Calculated properties

Calculations on ordered Zr0.5Ti2.5Nb (Fmm2) with DFT (r2SCAN) yield a Zr-4d N(EF) per eV per Zr atom of 0.69, a Ti-3d N(EF) per eV per Ti atom of 0.86 and a Nb-4d N(EF) per eV per Nb atom of 0.75.

With DFT (r2SCAN), we obtain for La5Rh2Ag2 (Cmce) a La-5d N(EF) per eV per La atom of 1.30, a La-4f N(EF) per eV per La atom of 0.12, a Rh-4d N(EF) per eV per Rh atom of 0.25 and an Ag-4d N(EF) per eV per Ag atom of 0.066.

With DFT (r2SCAN), we obtain for LaPdRhSbSn (P4/nmm) a La-5d N(EF) per eV per La atom of 0.56, a La-4f N(EF) per eV per La atom of 0.092, a Rh-4d N(EF) per eV per Rh atom of 0.44, a Pd-4d N(EF) per eV per Pd atom of 0.25, a Sn-5s N(EF) per eV per Sn atom of 0.032 and a Sn-5p N(EF) per eV per Sn atom of 0.31.

Calculations on Co5Nb (Cmmm) with DFT (r2SCAN) yield a Nb-4d N(EF) per eV per Nb atom of 0.34 and a Co-3d N(EF) per eV per Co atom of 0.59.

With r2SCAN+U, we obtain for F5Mn2 (C2/c) a Mn-3d N(EF) per eV per Mn atom of 0.22 and a F-2p N(EF) per eV per F atom of 0.044.

With DFT (r2SCAN), we obtain for Y8CuIn3 (P63mc) an Y-4d N(EF) per eV per Y atom of 0.95, a Cu-3d N(EF) per eV per Cu atom of 0.20, an In-5s N(EF) per eV per In atom of 0.017 and an In-5p N(EF) per eV per In atom of 0.22.

With DFT (r2SCAN), we obtain for Zr3Co6Si5 (Pmmn) a Zr-4d N(EF) per eV per Zr atom of 0.32, a Co-3d N(EF) per eV per Co atom of 0.43 and a Si-3p N(EF) per eV per Si atom of 0.10.

Calculations on Heusler Ag2InLa with DFT (r2SCAN) yield a La-5d N(EF) per eV per La atom of 0.67, a La-4f N(EF) per eV per La atom of 0.057, an Ag-4d N(EF) per eV per Ag atom of 0.041, an In-5s N(EF) per eV per In atom of 0.014 and an In-5p N(EF) per eV per In atom of 0.46.

Calculations on Mg4Rh (I4/m) with DFT (r2SCAN) yield a Rh-4d N(EF) per eV per Rh atom of 0.36.

Calculations on B6Co21U2 (Fm-3m) with DFT (r2SCAN) yield a U-6d N(EF) per eV per U atom of 0.18, a U-5f N(EF) per eV per U atom of 0.68, a Co-3d N(EF) per eV per Co atom of 0.98 and a B-2p N(EF) per eV per B atom of 0.10.

Calculations on Ge13IrPSi17 (Pm) with DFT (r2SCAN) yield an Ir-5d N(EF) per eV per Ir atom of 0.58, a Ge-4s N(EF) per eV per Ge atom of 0.007, a Ge-4p N(EF) per eV per Ge atom of 0.038, a Si-3p N(EF) per eV per Si atom of 0.043 and a P-3p N(EF) per eV per P atom of 0.29.

Calculations on Ba2NbO6Ta (Fm-3m) with DFT (r2SCAN) yield a Ba-5d N(EF) per eV per Ba atom of 0.061, a Ta-5d N(EF) per eV per Ta atom of 0.70, a Nb-4d N(EF) per eV per Nb atom of 1.59 and an O-2p N(EF) per eV per O atom of 0.065.

Calculations on Al5Ir6V (Immm) with DFT (r2SCAN) yield a V-3d N(EF) per eV per V atom of 0.33, an Ir-5d N(EF) per eV per Ir atom of 0.22 and an Al-3p N(EF) per eV per Al atom of 0.032.

With DFT (r2SCAN), we obtain for Nb6ZnSn (Cmmm) a Nb-4d N(EF) per eV per Nb atom of 0.70, a Zn-3d N(EF) per eV per Zn atom of 0.019, a Sn-5s N(EF) per eV per Sn atom of 0.012 and a Sn-5p N(EF) per eV per Sn atom of 0.18.

With DFT (r2SCAN), we obtain for Al3Hf2V (R-3m) a Hf-5d N(EF) per eV per Hf atom of 0.48, a V-3d N(EF) per eV per V atom of 0.23 and an Al-3p N(EF) per eV per Al atom of 0.066.

With DFT (r2SCAN), we obtain for CoCuLa (P21/c) a La-5d N(EF) per eV per La atom of 0.70, a La-4f N(EF) per eV per La atom of 0.076, a Co-3d N(EF) per eV per Co atom of 0.86 and a Cu-3d N(EF) per eV per Cu atom of 0.10.